{"compound": "the reaction AlH2(CH3CH(CH3)O)* → AlH(CH3CH(CH3)O)* + H* on Al-terminated Al3Ti(110)", "method": "r2SCAN+rVV10//rev-vdW-DF2", "remark": "this method puts whole depositions too far uphill", "reaction energy with each species adsorbed separately [eV]": 0.04}
{"compound": "hydrogenated amorphous carbon (a-C:H, 36 at.% H, C₉₆H₅₄ cell)", "system": "one CO molecule, lowest-energy site in one cell, centered 2.08 Å from the nearest atom of the pristine glass, shortest contact C–H 2.25 Å", "method": "r2SCAN+rVV10", "remark": "not checked against measurements; the glass is a bond-switching model; for the intact gas, which may also react with the glass", "gas insertion energy E_ins (w.r.t. the free gas, negative for binding) [eV]": 0.13, "ZPE term in the dissolution energy [eV]": 0.05}
{"compound": "amorphous mixed oxide of indium, gallium and zinc in the atomic proportions 1:3:6", "system": "O atom (bonded to 4 Zn at 1.97 to 2.04 Å), non-defective cell, melt-quench realization 1", "method": "HSE06 on r2SCAN geometries", "remark": "such values missed their lab check; a learned potential made the glass", "¹⁷O quadrupole coupling C_Q (eQV_zz/h) [MHz]": 3.86}
{"compound": "cubic gold (Au)", "space_group": "Fm-3m", "system": "self-supporting film (orientation (110), thickness 1.75 nm), 12 ML, T = 300 K, I ∥ [1-10]", "method": "PBEsol + non-self-consistent spin-orbit coupling on rescaled r2SCAN geometries", "remark": "not checked against measurements", "ballistic Landauer conductance per width [G₀/nm]": 21.4, "ballistic conductance per unit area [×10¹⁵ S/m²]": 0.959, "specific ballistic conductance (G/A) divided by its bulk value": 1.05, "bulk-normalized conductivity (CRTA, same τ as bulk)": 0.959}